DFT results

With DFT (r2SCAN), we obtain for the Cd_In defect (6-fold site) in In3Bi3S8 (indium bismuth sulfide) in R-3m (1 in every 6 substituted) a lattice parameter along the a axis of 8.044 Å, a c-axis length of 19.95 Å, an average of the 6 shortest interatomic distances from the doping site of 2.767 Å and a change in average atomic volume of -0.854 %.
With DFT (r2SCAN), we obtain for Ru substituting for Rh (site 2 of 3) in Sr2MgRh4As3 in C222 (1 in 12) a lattice parameter along the a axis of 5.942 Å, a b of 5.943 Å, a c-axis length of 10.60 Å, an average of the 4 shortest interatomic distances from the doping site of 2.473 Å and a change in average atomic volume of -0.032 %.
Calculations on InGa7As2Sb6 in P1 with DFT (r2SCAN) yield a lattice parameter along the a axis of 4.297 Å, a b of 7.434 Å and a c-axis length of 14.86 Å.
With DFT (r2SCAN), we obtain for the Ag_Pd defect in intermetallic SrPdIn4 in P21/m (1 in every 4 substituted) a lattice parameter along the a axis of 4.600 Å, a b of 7.589 Å, a c-axis length of 8.885 Å, an average of the 7 shortest interatomic distances from the doping site of 2.853 Å and a change in average atomic volume of 0.979 %.
Calculations on the Ag_Cu defect (12-fold site) in Hf3Cu4Si2 (hafnium copper silicide) in P-62m (1 in every 12 substituted) with DFT (r2SCAN) yield a lattice parameter along the a axis of 6.296 Å, a c-axis length of 3.966 Å, an average of the 12 shortest interatomic distances from the doping site of 2.802 Å and a change in average atomic volume of 1.453 %.
Calculations on the Li_Hg defect in zinc-blende mercury(II) selenide (dopant: Li, 12.5%) with DFT (r2SCAN) yield a lattice parameter along the a axis of 6.115 Å, an average of the 4 shortest interatomic distances from the doping site of 2.529 Å and a change in average atomic volume of -3.712 %.
Calculations on Ti2ZrMoSe8 (titanium zirconium molybdenum selenide) in C2/m with r2SCAN+rVV10 yield a lattice parameter along the a axis of 12.31 Å, a b of 7.161 Å, a c-axis length of 6.200 Å, a mass density of 5.557 g cm⁻³, an average nearest-neighbor distance of 2.568 Å and a β (conventional cell) of 90.23 deg.
Calculations on the Sb_Te defect (next to 4 Cd) in MgCd5S4Te2 in P3m1 (1 in every 8 substituted) with DFT (r2SCAN) yield a lattice parameter along the a axis of 4.289 Å, a c-axis length of 21.12 Å, an average of the 4 shortest interatomic distances from the doping site of 2.748 Å and a change in average atomic volume of -0.255 %.
Calculations on the Al_Ge defect (next to 4 S, 1 Se and 1 Te) in Ge6S3Se2Te in Cm (dopant: Al, 16.7%) with DFT-PBEsol yield a lattice parameter along the a axis of 12.79 Å, a b of 3.662 Å, a c-axis length of 11.31 Å, an average of the 6 shortest interatomic distances from the doping site of 2.555 Å and a change in average atomic volume of -1.230 %.
With hybrid DFT (HSE06), we obtain for Fe substituting for Zn in ZnTe in P6422 (1 in 12) a lattice parameter along the a axis of 4.313 Å, a c-axis length of 9.739 Å, an average of the 4 shortest interatomic distances from the doping site of 2.713 Å and a change in average atomic volume of 0.189 %.
Calculations on Ni substituting for Co (6-fold site) in Co2Al5 in P63/mmc (1 in 8) with DFT (r2SCAN) yield a lattice parameter along the a axis of 7.628 Å, a c-axis length of 7.501 Å, an average of the 6 shortest interatomic distances from the doping site of 2.339 Å and a change in average atomic volume of 0.131 %.
Calculations on Ti substituting for Ta in θ-TaN in P-6m2 (1 in 18) with DFT (r2SCAN) yield a lattice parameter along the a axis of 2.933 Å, a c-axis length of 2.876 Å, an average of the 6 shortest interatomic distances from the doping site of 2.224 Å and a change in average atomic volume of -0.468 %.
Calculations on the Au_Zn defect (9-fold site) in intermetallic Ba2Zn2Al in C2/m (1 in every 12 substituted) with DFT-PBEsol yield a lattice parameter along the a axis of 11.32 Å, a b of 4.897 Å, a c-axis length of 11.39 Å, an average of the 2 shortest interatomic distances from the doping site of 2.623 Å and a change in average atomic volume of 0.087 %.
With DFT (r2SCAN), we obtain for the Ru_Rh defect in intermetallic TaMn4Rh in F-43m (1 in every 4 substituted) a lattice parameter along the a axis of 6.632 Å, an average of the 16 shortest interatomic distances from the doping site of 2.780 Å and a change in average atomic volume of -0.120 %.
With DFT (r2SCAN), we obtain for the Ca_Ba defect (site 2 of 2) in Ba3FeSn2O9 (barium iron tin oxide) in P-3m1 (1 in every 9 substituted) a lattice parameter along the a axis of 5.732 Å, a c-axis length of 7.044 Å, an average of the 12 shortest interatomic distances from the doping site of 2.814 Å and a change in average atomic volume of -1.035 %.
With DFT (r2SCAN), we obtain for the Ag_Cu defect (10-fold site) in intermetallic YHfCu4 in P4/mmm (dopant: Ag, 3.12%) a lattice parameter along the a axis of 3.361 Å, a c-axis length of 8.609 Å, an average of the 10 shortest interatomic distances from the doping site of 2.809 Å and a change in average atomic volume of 0.809 %.
Calculations on the Al_Mg defect in MgZn2O3 (magnesium zinc oxide) in P21/m (1 in every 4 substituted) with DFT (r2SCAN) yield a lattice parameter along the a axis of 5.242 Å, a b of 3.013 Å, a c-axis length of 7.391 Å, an average of the 6 shortest interatomic distances from the doping site of 1.965 Å and a change in average atomic volume of 1.324 %.
Calculations on Zr3SSe5 in Cm with r2SCAN+rVV10 yield a lattice parameter along the a axis of 13.93 Å, a b of 3.771 Å, a c-axis length of 8.979 Å, a mass density of 5.116 g cm⁻³, an average nearest-neighbor distance of 2.645 Å and an average distance d_avg from S to the 3 nearest atoms of 2.566 Å.
Calculations on the Cd_In defect (site 3 of 5) in In5GaP2Sb4 in P1 (1 in every 10 substituted) with DFT (r2SCAN) yield a lattice parameter along the a axis of 4.382 Å, a b of 7.669 Å, a c-axis length of 11.79 Å, an average of the 4 shortest interatomic distances from the doping site of 2.713 Å and a change in average atomic volume of -0.621 %.
With DFT (r2SCAN), we obtain for Na on the Sc site in Sc6WO12 in R-3 (16.7% Na) a lattice parameter along the a axis of 9.330 Å, a c-axis length of 8.846 Å, an average of the 6 shortest interatomic distances from the doping site of 2.337 Å and a change in average atomic volume of 1.858 %.
With DFT (r2SCAN), we obtain for tin-site vanadium in PdSnF6 (palladium tin fluoride) in R-3 (1 in every 4 substituted) a lattice parameter along the a axis of 5.155 Å, a c-axis length of 14.40 Å, an average of the 6 shortest interatomic distances from the doping site of 1.841 Å and a change in average atomic volume of -5.644 %.
With DFT (r2SCAN), we obtain for intermetallic Zn3Ga5 in R-3m a lattice parameter along the a axis of 6.216 Å and a c-axis length of 11.94 Å.
Calculations on MgHg2SSe2 in Cmc21 with hybrid DFT (HSE06) yield a lattice parameter along the a axis of 12.76 Å, a b of 7.342 Å, a c-axis length of 6.941 Å, a mass density of 6.288 g cm⁻³, an average nearest-neighbor distance of 2.538 Å and a shortest interatomic distance d_min of 2.451 Å.
Calculations on LaCoAl in Pbcm with DFT (r2SCAN) yield a lattice parameter along the a axis of 5.660 Å, a b of 7.723 Å and a c-axis length of 5.428 Å.
With DFT (r2SCAN), we obtain for the Te_Sb defect (site 1 of 2) in ordered In0.75Ga0.25Sb in C2 (1 in every 12 substituted) a lattice parameter along the a axis of 18.19 Å, a b of 3.246 Å, a c-axis length of 8.123 Å, an average of the 6 shortest interatomic distances from the doping site of 3.171 Å and a change in average atomic volume of 1.138 %.
Calculations on Ta substituting for Zr in Zr2AgS4 in I41/amd (1 in 8) with DFT (r2SCAN) yield a lattice parameter along the a axis of 7.549 Å, a c-axis length of 10.65 Å, an average of the 6 shortest interatomic distances from the doping site of 2.519 Å and a change in average atomic volume of -1.593 %.
Experimentally, HgTe (coloradoite, F-43m) has a density of 8.09 g/cm³ (calculated from X-ray cell). With DFT (r2SCAN), we obtain for wurtzite mercury(II) telluride a lattice parameter along the a axis of 4.644 Å, a c-axis length of 7.629 Å, a mass density of 7.648 g cm⁻³, an average nearest-neighbor distance of 2.848 Å and an average distance d_avg from Hg to the 4 nearest atoms of 2.850 Å.
Calculations on Ta2Nb3V2N7 (tantalum niobium vanadium nitride) in P3m1 with DFT (r2SCAN) yield a lattice parameter along the a axis of 2.900 Å and a c-axis length of 19.69 Å.
With hybrid DFT (HSE06), we obtain for the Hg_Tl defect in a sheet of CaTlI3 (calcium thallium iodide) (1 in every 6 substituted) a lattice parameter along the a axis of 4.585 Å, a b of 12.88 Å, a geometric thickness (center to center of the outermost atoms) of 4.442 Å, an average of the 5 shortest interatomic distances from the doping site of 3.383 Å and a relative change in area per atom of -0.396 %.
Calculations on the Ti_Zr defect in polar orthorhombic zirconium oxide (1 in every 16 substituted) with hybrid DFT (HSE06) yield a lattice parameter along the a axis of 5.281 Å, a b of 5.040 Å, a c-axis length of 5.072 Å, an average of the 7 shortest interatomic distances from the doping site of 2.114 Å and a change in average atomic volume of -0.339 %.
Calculations on intermetallic BaLa2Co in P-3m1 with DFT-PBEsol yield a lattice parameter along the a axis of 4.058 Å, a c-axis length of 9.645 Å, a mass density of 5.723 g cm⁻³, an average nearest-neighbor distance of 3.070 Å and an average distance d_avg from Co to the 6 nearest atoms of 2.740 Å.
With DFT (r2SCAN), we obtain for the Ag_Mo defect (site 2 of 2) in Zn3Mo2O9 (zinc molybdenum oxide) in P21/m (1 in every 4 substituted) a lattice parameter along the a axis of 7.732 Å, a b of 7.052 Å, a c-axis length of 8.394 Å, an average of the 4 shortest interatomic distances from the doping site of 1.935 Å and a change in average atomic volume of -2.302 %.